First-principles data

formula; space group; case; method; remark; result
Fe3Co2Ni; P4mm; -; HISS; -; "near-Fermi-level density of states (DOS, window half-width ≈ 0.2 eV) 0.363 states/eV per atom; spin polarization near the Fermi level -50.75 %; maximum local spin moment 3.134 μ_B"
ordered AgTe0.5SSe0.5 (010); Cmc21; 12.6 Å film; LDA; -; ionization potential 5.74 eV
TiMo3STe7; Pm; neutral vacant Te site (VTe) (site 7 of 7), 24-atom cell, from the pure elements; PET-OMat-S (machine-learned potential); doubtful: it includes the strain energy of another functional's geometry; ΔEf 2.78 eV
LaRhPdP2; -; (100) thin film, about 8 Å thick (on the ordered crystal's own axes), with Nd for the outermost La; PBEsol; -; "near-Fermi-level density of states (DOS, window half-width ≈ 0.2 eV) 0.959 states/eV per atom; spin polarization near the Fermi level 37.53 %; maximum local spin moment 3.276 μ_B"